r2SCAN+D3(BJ) predicts that a neutral vacancy on the selenium sublattice (V_Se) (next to 3 Bi and 3 Sr) in Sr₃Bi₂Se₆ (R3̄m) (33 atoms per supercell) has a mean outward shift of the defect site's first shell of neighbours of -0.111 Å and a largest shift of a host atom of 0.279 Å. HSE gives CaPbHgO₂Cl₂ (Cm) a calculated band gap of 3.93 eV.